BaI₄(100) [P-1], 23.0 Å slab | optB88-vdW | valence band maximum below the vacuum level: 5.9 eV
PtSe₂ [R-3m], two-dimensional crystal, 3 monolayers | MS-PBEl | valence band maximum below the vacuum level: 5.2 eV
CsTlCu₂Cl₄(100) [I222], 7.4 Å slab | r2SCAN | valence band maximum below the vacuum level: 5.6 eV
BaMgBiH(101) [P4/nmm], 8.4 Å slab | HSEsol | valence band maximum below the vacuum level: 4.6 eV
SrYSe₂F(100) [P4/nmm], 6.1 Å slab | HSE06 | valence band maximum below the vacuum level: 5.1 eV
Rb₂PbO₃(110) [Pnma], 7.9 Å slab | LDA | valence band maximum below the vacuum level: 4.5 eV
GaAl₃P₂As₂(11-20) [P3m1], 3.9 Å slab | LDA | valence band maximum below the vacuum level: 5.9 eV
Ag₂TeS(100) [Cmc2₁], 11.1 Å slab | PBEsol | valence band maximum below the vacuum level: 4.7 eV
TlTaF6 [R-3m], (11-20) surface, 11.6 Å film | MS1 | valence band maximum below the vacuum level: 8.9 eV
CsCaSbBr₆(11-20) [P312], 7.3 Å slab | HISS | valence band maximum below the vacuum level: 7.8 eV
TlGaO₂(010) [Ima2], 8.0 Å slab | LDA | valence band maximum below the vacuum level: 4.8 eV
ScAlO3, (010) film, about 8 Å thick (on the ordered crystal's own axes) | HISS+SOC | valence band maximum below the vacuum level: 6.9 eV
Te₂Se, two-dimensional crystal | r2SCAN (remark: doubtful) | valence band maximum below the vacuum level: 5.9 eV
Cd₄HgS₂Se₃(11-20) [R3m], 8.5 Å slab | HSE12 | valence band maximum below the vacuum level: 6.5 eV
MgO(11-20) [P6₃mc], 8.1 Å slab | PBEsol | valence band maximum below the vacuum level: 5.6 eV [measured: MgO (Fm-3m): ionisation energy = 9.1 eV (UPS)]
CdZn3S2Te2 [P3m1], (11-20) surface, 6.2 Å film | PBEsol | valence band maximum below the vacuum level: 5.6 eV
LaCrS3 [Pnma], (010) surface, 3.8 Å film | r2SCAN+rVV10 | valence band maximum below the vacuum level: 5.3 eV
ZnGa₄As₄S(11-20) [R3m], 7.9 Å slab | r2SCAN+D3(BJ)-ATM | valence band maximum below the vacuum level: 5.3 eV
SnPS₃, two-dimensional crystal | SCAN | valence band maximum below the vacuum level: 5.9 eV
InSbSnS(11-20) [R3m], 4.8 Å slab | r2SCAN | valence band maximum below the vacuum level: 5.2 eV
Ag₂SnSe₃(010) [Cmc2₁], 7.3 Å slab | HSEsol | valence band maximum below the vacuum level: 6.0 eV
MgSn₃O₄ [C2/m], two-dimensional crystal, 2 monolayers | r2SCAN | valence band maximum below the vacuum level: 4.8 eV
MgPb₂SSe₂(11-20) [P3m1], 4.1 Å slab | SCAN+rVV10 | valence band maximum below the vacuum level: 5.4 eV
Al₂PAs, thin (110)-oriented layer, thickness of about 8 Å, with substitution of the outermost As by N | optB88-vdW | valence band maximum below the vacuum level: 5.3 eV
K₂CN₂(100) [C2/m], 8.1 Å slab | HSE06 | valence band maximum below the vacuum level: 3.8 eV
YSiO(11-20) [R-3m], 3.8 Å slab | PBEsol | valence band maximum below the vacuum level: 3.6 eV
In₃Al₂P₅(100) [C2], 9.0 Å slab | PBEsol | valence band maximum below the vacuum level: 4.7 eV
alpha-Sn [Fd-3m], (311) surface, 5.9 Å film, hydrogen-capped | r2SCAN+rVV10 | valence band maximum below the vacuum level: 5.2 eV
Sr2AsI, (11-20) film, about 9 Å thick (on the ordered crystal's own axes), with Sb for the outermost As | LDA | valence band maximum below the vacuum level: 3.9 eV
TeSe₂ [C2], two-dimensional crystal, 1L nanosheet | r2SCAN+D3(BJ) | valence band maximum below the vacuum level: 5.7 eV
MgVI₄ [P2/m], two-dimensional crystal, 2 monolayers | r2SCAN+D3(BJ) | valence band maximum below the vacuum level: 5.3 eV
CaHgI₂(11-20) [R-3m], 19.7 Å slab | PBEsol | valence band maximum below the vacuum level: 5.4 eV